Computed values

With SevenNet-0+D3(BJ) (machine-learned potential), we obtain for Au3TlO6 (space group C2/m) an arithmetic mean of the Voigt and Reuss shear moduli of 20.04 GPa, a Hill-averaged Young's modulus of 54.59 GPa and a νH of 0.362.

With GGA-PBEsol, we obtain for MgCd2SSe2 (space group P3m1) an arithmetic mean of the Voigt and Reuss shear moduli of 36.96 GPa, a Hill-averaged Young's modulus of 94.83 GPa, an elastic stiffness c11 of 121.8 GPa, an elastic stiffness c12 of 46.94 GPa and an elastic stiffness c13 of 49.65 GPa.